DFT results

Q: What does r2SCAN+rVV10 give for HNMe2 adsorbed on bare Si(111), with adatoms and rest atoms (2×2) (non-dissociative adsorption, θ = 0.65 nm⁻²)?
A: The shortest bond from adsorbate N to surface Si is 1.98 Å, the largest change in C-N bond length on adsorption is 0.031 Å and the largest change in C-H bond length on adsorption is -0.012 Å.

Task: estimate the r2SCAN result for an O atom (bonded to 3 In, 1 Ga and 1 Zn at 2.07 to 2.43 Å) in amorphous 3:2:1 indium-gallium-zinc oxide (no defects, quench #5) (remark: such values missed their lab check; a learned potential made the glass).
Answer: quadrupole coupling C_Q of ¹⁷O 1.42 MHz and field-gradient asymmetry η 0.73